DFT results

cubic Ag2O in Pn-3m, +1.6% biaxial strain in the (001) plane; DFT-PBEsol; density 7.398 g/cm^3; average nearest-neighbour interatomic distance 2.038 Å; minimum first-shell distance around O 2.038 Å; first-shell O bond distance (max.) 2.038 Å; ε_⊥ (normal to the (001) plane) -3.144 %; vs experimental value: unstrained Ag2O (cubic, Pn-3m): density 7.14 g/cm³ (289.65 K)
HfS in Fm-3m, no. 225; DFT-PBE; density 10.19 g/cm^3; average nearest-neighbour interatomic distance 2.579 Å; lattice constant a 5.158 Å; closest interatomic contact involving hafnium 2.579 Å
CSi4 in Imma; DFT-PBE; density 2.593 g/cm^3; average nearest-neighbour interatomic distance 2.129 Å; lattice constant a 3.539 Å; unit cell dimension b 3.542 Å; c-axis length 25.42 Å; ⟨d_NN⟩ (C site, 4-fold coordination) 2.027 Å
L12 Pt3Sn in Pm-3m, -1.5% biaxial strain in the (110) plane; DFT-PBEsol; density 18.38 g/cm^3; average nearest-neighbour interatomic distance 2.790 Å; minimum first-shell distance around Sn 2.790 Å; first-shell Sn bond distance (max.) 2.887 Å; ε_⊥ (normal to the (110) plane) 1.919 %
NiS4V in P-6m2, no. 187; PBE+D3(BJ); density 4.069 g/cm^3; average nearest-neighbour interatomic distance 2.292 Å; lattice constant a 3.242 Å; c-axis length 10.67 Å; ⟨d_NN⟩ (Ni site, 6-fold coordination) 2.222 Å
KScNb2O6 in P4/mmm; DFT-PBE; density 4.737 g/cm^3; average nearest-neighbour interatomic distance 2.147 Å; lattice constant a 4.018 Å; c-axis length 7.942 Å; ⟨d_NN⟩ (Sc site, 12-fold coordination) 2.738 Å
B1 CZr; DFT-PBEsol; density 6.725 g/cm^3; average nearest-neighbour interatomic distance 2.336 Å; lattice constant a 4.672 Å; ⟨d_NN⟩ (C site, 6-fold coordination) 2.336 Å; vs experimental value: density 6.7 g/cm³ (ceramic, bulk density), a = 4.686 Å (NaCl type (B1))
Mn2O6SbSc in Fm-3m, no. 225; DFT-PBE (remark: not the ground state); density 4.875 g/cm^3; average nearest-neighbour interatomic distance 2.137 Å; lattice constant a 7.977 Å; ⟨d_NN⟩ (Mn site, 12-fold coordination) 2.821 Å